Simulation summary

Crystal & System & Theory & Copper–bromine distance [Å] \\
\hline
gaseous CuBr⁻ & doublet, anion of: copper monobromide & ωB97X-D3(BJ) & 2.354 \\